Simulation summary

With DFT-PBEsol, we obtain for GeSi$_2$ [I4$_1$/amd] (biaxially strained by +0.8% in the (001) plane) a cell volume per atom of 21 Å^3/atom.
Calculations on SrCaO4 [C2] with MACE-MPA-0 (machine-learned potential) yield a Hill shear modulus of 36.27 GPa, a VRH Young's modulus of 95.34 GPa, a ν$_H$ of 0.314, a longitudinal wave speed c$_L$ in a polycrystal of 6.019 km s⁻¹, a transverse acoustic velocity v$_T$ in polycrystalline form of 3.132 km s⁻¹ and an elastic-constant Debye temperature T$_D$ of 429.4 K.
With MGGAC, we obtain for VSe$_2$ (vanadium(IV) selenide) [R3m] (at a pressure of 4 GPa) an electronic density of states near the Fermi level (within about 0.2 eV) of 0.202 states/eV per atom, a ⟨v$_F$⟩ of 1.620 10⁵ m/s, a degree of spin polarisation around E$_F$ of -41.05 % and a largest on-site spin moment of 1.114 Bohr magnetons.
Calculations on Mo$_2$ZrCN$_2$ [P3m1] with DFT-PBEsol yield a formation energy per atom of -0.6 eV/atom.
With DFT-r2SCAN, we obtain for Mo2GaC [R3m] an electronic density of states near the Fermi level (within about 0.2 eV) of 0.485 states/eV per atom, a ⟨v$_F$⟩ of 4.779 10⁵ m/s, a Drude plasma energy ħω_p averaged over directions of 5.070 eV, an ω$_p$ (basal plane) of 5.737 eV, a c-axis Drude plasma frequency of 3.357 eV and a directionally averaged resistivity–mean free path product of 11.19 10⁻¹⁶ Ω m².
With LDA+SOC, we obtain for Li$_4$RaSb$_2$ [R$\bar{3}$m] a computed smallest direct gap of 0.704 eV.
Calculations on Cd2HgZnS4 [R3m] (+3% uniaxial strain along [1-100]) with DFT-r2SCAN (remark: without LO-TO splitting) yield a highest optical phonon frequency at Γ of 320 1/cm.
With PBEsol+DMFT, we obtain for MgNiO$_2$ [Pmmm] a largest long-lived d-shell local moment in the paramagnetic state of 1.878 Bohr magnetons and a largest instantaneous d-electron local moment of 1.908 Bohr magnetons.
With MACE-MPA-0 (machine-learned potential), we obtain for Mg$_2$Ni$_3$As [R$\bar{3}$m] an elastic stiffness constant C$_{44}$ of 46.34 GPa, a ν$_H$ of 0.294, a longitudinal wave speed c$_L$ in a polycrystal of 5.519 km s⁻¹, a transverse acoustic velocity v$_T$ in polycrystalline form of 2.982 km s⁻¹ and an elastic-constant Debye temperature T$_D$ of 413.2 K.
With DFT-HSE06, we obtain for Ga$_2$AlN$_2$As [Cm] (remark: doubtful) a computed smallest direct gap of 0.332 eV.
With DFT-HSE06, we obtain for ZnGaN$_2$ [P$\bar{4}$m2] (remark: doubtful: the cell and its end members may not have kept one structure) a mixing enthalpy with respect to F$\bar{4}$3m ZnN and F$\bar{4}$3m GaN of 3.761 meV per atom.
With DFT-HSE06, we obtain for CdHg4S4Se [R3m] a computed energy gap of 0.5 eV.